First-principles data

a-InGaZnO (In:Ga:Zn = 1:3:6), In atom (bonded to 5 O and 1 H; to 5 O without the defect; 2.44 Å from the defect) at interstitial H (charge -1; as H on metal; nearest metals Ga at 1.6 Å, In at 2.4 Å, Zn at 2.9 Å, Ga at 2.9 Å and Ga at 3.0 Å) | LAK on r²SCAN geometries (remark: such values missed their lab check, which had only other elements; a learned potential made the glass; usually not the lowest form at this charge) | ¹¹⁵In quadrupolar coupling constant C_Q 301 MHz